{"compound": "barium tin titanium oxide (Ba2SnTiO6)", "space_group": "P4/mmm", "system": "ε_biax = -1.6% in the (001) plane", "method": "rigid-ion Morse (force field)", "E_strained − E_unstrained [meV per atom]": 5.926, "direction-averaged in-plane stress σip (positive for tension) [GPa]": -4.555}
{"compound": "lanthanum aluminum silicide (LaAlSi)", "space_group": "I4_1md", "system": "ε_biax = -1% in the (001) plane", "method": "DFT-PBE", "E_strained − E_unstrained [meV per atom]": 1.947, "direction-averaged in-plane stress σip (positive for tension) [GPa]": -1.372}
{"compound": "calcium tin lead oxide (Ca4SnPbO8)", "space_group": "P2/m", "system": "-3% biaxial strain parallel to (100), zero out-of-plane strain", "method": "DFT-PBE", "E_strained − E_unstrained [meV per atom]": 22.99, "direction-averaged in-plane stress σip (positive for tension) [GPa]": -9.037}
{"compound": "Ga2Al3Sb5", "space_group": "Imm2", "system": "-0.75% biaxial strain in the (100) plane", "method": "PET-OMAD-S+D3(BJ) (machine-learned potential)", "E_strained − E_unstrained [meV per atom]": 1.113, "direction-averaged in-plane stress σip (positive for tension) [GPa]": -0.834}
{"compound": "GaAlBAs3", "space_group": "P3m1", "system": "ε_biax = +1.6% in the (0001) plane", "method": "DFT (LDA)", "E_strained − E_unstrained [meV per atom]": 5.415, "direction-averaged in-plane stress σip (positive for tension) [GPa]": 2.751}
{"compound": "Ni6GaBi intermetallic", "space_group": "Pmm2", "system": "ε_biax = +4.5% in the (010) plane", "method": "DFT-PBE", "E_strained − E_unstrained [meV per atom]": 34.78, "direction-averaged in-plane stress σip (positive for tension) [GPa]": 9.557}
{"compound": "InGaAlSb3", "space_group": "P3m1", "system": "+0.75% uniaxial strain along [1-100]", "method": "DFT-PBEsol", "E_strained − E_unstrained [meV per atom]": 0.309, "uniaxial stress (+ tensile, − compressive) [GPa]": 0.469}
{"compound": "Sn2SSe", "space_group": "R-3m", "system": "-3% biaxial strain parallel to (10-10), zero out-of-plane strain", "method": "PET-OMAD-S (machine-learned potential)", "E_strained − E_unstrained [meV per atom]": 18.79, "direction-averaged in-plane stress σip (positive for tension) [GPa]": -4.258}